Calculated properties

With LAK on r²SCAN geometries, we obtain for a Ga atom (neighbours O at 1.80, 1.82 and 1.86 Å; nearest metal Ga at 2.59 Å; 2.47 Å from the defect) at an O vacancy holding one H (charge 0; as H on metal; the missing O was bonded to 3 Ga; nearest metals Ga at 1.8 Å, Ga at 1.9 Å, Ga at 2.5 Å, Ga at 3.0 Å and Zn at 3.0 Å) in gallium zinc oxide (amorphous, 5 Ga per 1 Zn) (remark: not checked against measurements; a learned potential made the glass; the isotropic part lacks core polarization; this form is never the stable one in HSE06) an isotropic ⁶⁹Ga hyperfine coupling of 373 MHz, a principal ⁶⁹Ga hyperfine value (smallest in size) of 319 MHz, a principal ⁶⁹Ga hyperfine value (middle in size) of 324 MHz and a principal ⁶⁹Ga hyperfine value (largest in size) of 476 MHz.